Calculated properties

According to PBEsol on HSE06 geometries, N incorporated on the O sublattice neighboring Zn incorporated on the Al sublattice (NO–ZnAl) in alpha-aluminum oxide (space group R3̄c, rhombohedral) (charge 0, spin 1, about C1 symmetry, nucleus: Zn with 5 O at 1.91 to 2.22 Å and 1 N at 2.28 Å, part of the defect, 2.28 Å from the atom with the most spin) (remark: the isotropic part lacks core polarization) has an isotropic hyperfine coupling constant of ⁶⁷Zn of -7.41 MHz and a ⁶⁷Zn dipolar hyperfine coupling T (A∥ = a_iso + 2T) of 3.94 MHz.

According to G0W0@ωB97X-D3(BJ)//ωB97X-D3(BJ), gaseous GaMe3(NMe3) (name: trimethyl(trimethylamine)gallium) (remark: not checked against measurements) has a binding energy of occupied level 14, counted from the highest, with levels of like energy grouped of 24.0 eV, a binding energy of occupied level 15, counted from the highest, with levels of like energy grouped of 24.2 eV and a binding energy of occupied level 16, counted from the highest, with levels of like energy grouped of 29.6 eV.